crystal & symmetry & system & theory & remark & result \\
\hline
Mg2HgZn2Se5 & I-4m2 & - & strained cells' levels (r2SCAN, without spin-orbit coupling) & - & deformation potential E_def of the valence band 1.9 eV \\
hexagonal Ti₂SiC & P6₃/mmc, hexagonal & - & r2SCAN meta-GGA & - & mean atomic volume 12.9 Å³/atom \\
orthorhombic SrRh₂Ga₂ & Fddd, orthorhombic & (111) slab & r2SCAN meta-GGA & - & WF 3.15 eV \\
CuAu-ordered Ga₀.₅Al₀.₅N & - & - & PBEsol, with the gap widened to HSE06's & - & electronic part of the relative permittivity after widening the bandgap to that of HSE06 4.6; ε_static (Eg widened to the HSE06 value) 8.7 \\
rhombohedral Hg₂NiTeO₆ & R3̄, rhombohedral & - & Boltzmann equation in r2SCAN+U & without scattering by spins & κ_lat anisotropy ratio (max/min) at 300 K from BTE calculations using r2SCAN with a Hubbard U correction 1.09; lattice thermal conductivity along the least conductive direction at 300 K (BTE, r2SCAN+U) 2.94 W/(m K); average lattice thermal conductivity at 300 K (r2SCAN+U) 3.13 W/(m K) \\
tetragonal ordered Mg₀.₅Hg₀.₅Se & I4̄2d, tetragonal & - & r2SCANh & - & computed band gap 1.73 eV \\
tetragonal Ta₂Co & I4/mcm, tetragonal & (100) slab, treated as non-magnetic & r2SCAN meta-GGA & - & specific surface energy 3.06 J m⁻² \\
La3S4 & I-43d & - & r2SCAN with the coupling to phonons & - & r2SCAN Sommerfeld coefficient 49.05 mJ/(mol K²) \\